Simulation summary

2H-aluminum nitride, Y-Ti pair (Y(Al)–Ti(Al)), charge 0, spin 1/2, about Cs symmetry, nucleus: Al with 4 N at 1.88 to 1.92 Å, 2.99 Å from the atom with the most spin; DD-PBE0 on HSE06 geometries; e²qQ/h of ²⁷Al 2.74 MHz; net spin within the atom's Voronoi cell 0.008 electrons